First-principles data

tavorite-type FeSO₅H [C2/c] | r²SCAN+U | antiferromagnetic-to-paramagnetic transition temperature 128 K | magnetic ordering temperature in the mean-field approximation 296 K | θ_CW -323 K | magnon bandwidth 31 meV | speed of the fastest magnons 16 km/s | slowest magnon speed 1.9 km/s [experimental value: FeSO5H (phase not stated): Néel temperature = 111 K (Mössbauer spectroscopy)]